Simulation summary

When S_C–H complex near the SiO₂/4H-SiC(11-20) interface (depth 2.2 Å in 4H-SiC, interface 1) is calculated with r2SCAN (remark: one site in one model; a metastable level in HSE06; the same calculation in HSE06 missed its lab check), the thermodynamic transition level ε(0/-1) relative to the 4H-SiC valence band maximum is 2.23 eV.